Computed values

According to r2SCAN meta-GGA, intermetallic Sr2Cu4Ga3Al (P-4m2, no. 115) has a plasma frequency of 5.21 eV, a Fermi-surface rms average of vF of 6.66 ×10⁵ m/s, a bulk resistivity × electron mean free path of 12.6 ×10⁻¹⁶ Ω m², an ωp,min of 3.89 eV, a largest intraband plasma frequency of 5.76 eV and a ρλ product along the best axis of 10.1 ×10⁻¹⁶ Ω m².
According to r²SCAN+rVV10, AgP2Se6 (C2/c, no. 15) has a plasma frequency of 1.09 eV, a Fermi-surface rms average of vF of 1.88 ×10⁵ m/s, a bulk resistivity × electron mean free path of 83.8 ×10⁻¹⁶ Ω m², an ωp,min of 0.79 eV, a largest intraband plasma frequency of 1.45 eV and a ρλ product along the best axis of 50.7 ×10⁻¹⁶ Ω m².
At the r2SCAN meta-GGA level, cesium calcium vanadium oxide (Cs3CaV2O8) (C2/m, no. 12) shows a plasma frequency of 0.59 eV, a Fermi-surface rms average of vF of 0.79 ×10⁵ m/s, a bulk resistivity × electron mean free path of 122 ×10⁻¹⁶ Ω m², an ωp,min of 0.30 eV, a largest intraband plasma frequency of 0.87 eV and a ρλ product along the best axis of 61.8 ×10⁻¹⁶ Ω m².
According to r2SCAN meta-GGA, Nb2CuZn (P4/mmm) has a plasma frequency of 6.03 eV, a Fermi-surface rms average of vF of 6.08 ×10⁵ m/s, a bulk resistivity × electron mean free path of 8.72 ×10⁻¹⁶ Ω m², an ωp,min of 4.37 eV, a largest intraband plasma frequency of 6.71 eV and a ρλ product along the best axis of 6.95 ×10⁻¹⁶ Ω m².
According to r2SCAN meta-GGA, intermetallic Y2AgZn2 (C2/m, no. 12) has a plasma frequency of 2.79 eV, a Fermi-surface rms average of vF of 3.32 ×10⁵ m/s, a bulk resistivity × electron mean free path of 22.8 ×10⁻¹⁶ Ω m², an ωp,min of 2.26 eV, a largest intraband plasma frequency of 3.18 eV and a ρλ product along the best axis of 18.0 ×10⁻¹⁶ Ω m².
According to r2SCAN meta-GGA, intermetallic Pt2CuSn (Pmmn, no. 59) has a plasma frequency of 7.00 eV, a Fermi-surface rms average of vF of 9.98 ×10⁵ m/s, a bulk resistivity × electron mean free path of 10.2 ×10⁻¹⁶ Ω m², an ωp,min of 5.46 eV, a largest intraband plasma frequency of 8.01 eV and a ρλ product along the best axis of 7.62 ×10⁻¹⁶ Ω m².
According to r2SCAN meta-GGA, KPdBrF2 (Cmcm, no. 63) has a plasma frequency of 3.95 eV, a Fermi-surface rms average of vF of 7.38 ×10⁵ m/s, a bulk resistivity × electron mean free path of 24.0 ×10⁻¹⁶ Ω m², a largest intraband plasma frequency of 4.87 eV and a ρλ product along the best axis of 15.8 ×10⁻¹⁶ Ω m².
At the r2SCAN meta-GGA level, intermetallic Ti4ZnAl11 (P4mm, no. 99) shows a plasma frequency of 3.56 eV, a Fermi-surface rms average of vF of 5.07 ×10⁵ m/s, a bulk resistivity × electron mean free path of 20.7 ×10⁻¹⁶ Ω m², an ωp,min of 2.41 eV, a largest intraband plasma frequency of 4.02 eV and a ρλ product along the best axis of 16.1 ×10⁻¹⁶ Ω m².
At the r2SCAN meta-GGA level, Mg2Ni3Zn (P63/mmc) shows a plasma frequency of 4.18 eV, a Fermi-surface rms average of vF of 3.57 ×10⁵ m/s, a bulk resistivity × electron mean free path of 10.7 ×10⁻¹⁶ Ω m², an ωp,min of 3.65 eV, a largest intraband plasma frequency of 5.07 eV and a ρλ product along the best axis of 7.60 ×10⁻¹⁶ Ω m².
According to r2SCAN meta-GGA, HfZr2NiIr2Ga3 (Amm2) has a plasma frequency of 1.96 eV, a Fermi-surface rms average of vF of 2.50 ×10⁵ m/s, a bulk resistivity × electron mean free path of 39.6 ×10⁻¹⁶ Ω m², an ωp,min of 0.91 eV, a largest intraband plasma frequency of 3.09 eV and a ρλ product along the best axis of 18.0 ×10⁻¹⁶ Ω m².
At the r2SCAN meta-GGA level, Sc4NS2 (Cmmm, no. 65) shows a plasma frequency of 3.01 eV, a Fermi-surface rms average of vF of 3.88 ×10⁵ m/s, a bulk resistivity × electron mean free path of 23.7 ×10⁻¹⁶ Ω m², an ωp,min of 1.93 eV, a largest intraband plasma frequency of 3.97 eV and a ρλ product along the best axis of 14.6 ×10⁻¹⁶ Ω m².
According to r2SCAN meta-GGA, magnesium palladium antimonide (MgPd2Sb) (Fm-3m, no. 225) has a plasma frequency of 5.85 eV, a Fermi-surface rms average of vF of 8.66 ×10⁵ m/s and a bulk resistivity × electron mean free path of 12.4 ×10⁻¹⁶ Ω m².
At the r2SCAN meta-GGA level, Ca6CuAg5 (Cmmm) shows a plasma frequency of 5.99 eV, a Fermi-surface rms average of vF of 6.61 ×10⁵ m/s, a bulk resistivity × electron mean free path of 10.1 ×10⁻¹⁶ Ω m², an ωp,min of 5.97 eV, a largest intraband plasma frequency of 6.01 eV and a ρλ product along the best axis of 10.0 ×10⁻¹⁶ Ω m².
According to r2SCAN meta-GGA, YRh2Si4 (Pnma) has a plasma frequency of 3.34 eV, a Fermi-surface rms average of vF of 6.24 ×10⁵ m/s, a bulk resistivity × electron mean free path of 28.0 ×10⁻¹⁶ Ω m², an ωp,min of 1.75 eV, a largest intraband plasma frequency of 5.07 eV and a ρλ product along the best axis of 12.5 ×10⁻¹⁶ Ω m².
At the r2SCAN meta-GGA level, intermetallic BaCa5Mg6 (Cmmm, no. 65) shows a plasma frequency of 3.69 eV, a Fermi-surface rms average of vF of 4.52 ×10⁵ m/s, a bulk resistivity × electron mean free path of 18.0 ×10⁻¹⁶ Ω m², an ωp,min of 3.30 eV, a largest intraband plasma frequency of 4.05 eV and a ρλ product along the best axis of 14.9 ×10⁻¹⁶ Ω m².
At the r2SCAN meta-GGA level, intermetallic WPt (Pmma, no. 51) shows a plasma frequency of 5.14 eV, a Fermi-surface rms average of vF of 5.11 ×10⁵ m/s, a bulk resistivity × electron mean free path of 10.6 ×10⁻¹⁶ Ω m², an ωp,min of 3.13 eV, a largest intraband plasma frequency of 6.56 eV and a ρλ product along the best axis of 7.58 ×10⁻¹⁶ Ω m².
At the r2SCAN meta-GGA level, intermetallic Sr3RhCu (P21/m, no. 11) shows a plasma frequency of 2.74 eV, a Fermi-surface rms average of vF of 4.93 ×10⁵ m/s, a bulk resistivity × electron mean free path of 33.8 ×10⁻¹⁶ Ω m², an ωp,min of 2.13 eV, a largest intraband plasma frequency of 3.41 eV and a ρλ product along the best axis of 23.4 ×10⁻¹⁶ Ω m².
According to r2SCAN meta-GGA, intermetallic ScZrZnIn (Pmmm, no. 47) has a plasma frequency of 3.83 eV, a Fermi-surface rms average of vF of 5.19 ×10⁵ m/s, a bulk resistivity × electron mean free path of 18.2 ×10⁻¹⁶ Ω m², an ωp,min of 1.99 eV, a largest intraband plasma frequency of 4.48 eV and a ρλ product along the best axis of 13.4 ×10⁻¹⁶ Ω m².
At the r2SCAN meta-GGA level, V4GaSiN2 (P-6m2, no. 187) shows a plasma frequency of 2.86 eV, a Fermi-surface rms average of vF of 2.21 ×10⁵ m/s, a bulk resistivity × electron mean free path of 14.7 ×10⁻¹⁶ Ω m², an ωp,min of 1.49 eV, a largest intraband plasma frequency of 3.35 eV and a ρλ product along the best axis of 11.2 ×10⁻¹⁶ Ω m².
According to r2SCAN meta-GGA, intermetallic Sc6MgHf (P4/mmm, no. 123) has a plasma frequency of 1.67 eV, a Fermi-surface rms average of vF of 1.63 ×10⁵ m/s, a bulk resistivity × electron mean free path of 32.1 ×10⁻¹⁶ Ω m², an ωp,min of 1.41 eV, a largest intraband plasma frequency of 1.79 eV and a ρλ product along the best axis of 28.3 ×10⁻¹⁶ Ω m².
According to r2SCAN meta-GGA, InSn2 (C2/m) has a plasma frequency of 9.70 eV, a Fermi-surface rms average of vF of 14.0 ×10⁵ m/s, a bulk resistivity × electron mean free path of 7.59 ×10⁻¹⁶ Ω m², an ωp,min of 8.99 eV, a largest intraband plasma frequency of 10.39 eV and a ρλ product along the best axis of 6.57 ×10⁻¹⁶ Ω m².
According to r2SCAN meta-GGA, intermetallic Ca2MgCu3Ga4 (P-4m2, no. 115) has a plasma frequency of 6.23 eV, a Fermi-surface rms average of vF of 7.96 ×10⁵ m/s, a bulk resistivity × electron mean free path of 10.3 ×10⁻¹⁶ Ω m², an ωp,min of 5.32 eV, a largest intraband plasma frequency of 6.63 eV and a ρλ product along the best axis of 8.88 ×10⁻¹⁶ Ω m².
At the r2SCAN meta-GGA level, intermetallic TaFeCoZn (F-43m, no. 216) shows a plasma frequency of 2.53 eV, a Fermi-surface rms average of vF of 2.72 ×10⁵ m/s and a bulk resistivity × electron mean free path of 22.9 ×10⁻¹⁶ Ω m².
According to r2SCAN meta-GGA, titanium copper silicide (Ti3Cu4Si2) (P-62m, no. 189) has a plasma frequency of 1.97 eV, a Fermi-surface rms average of vF of 2.03 ×10⁵ m/s, a bulk resistivity × electron mean free path of 27.7 ×10⁻¹⁶ Ω m², an ωp,min of 1.93 eV, a largest intraband plasma frequency of 2.06 eV and a ρλ product along the best axis of 26.5 ×10⁻¹⁶ Ω m².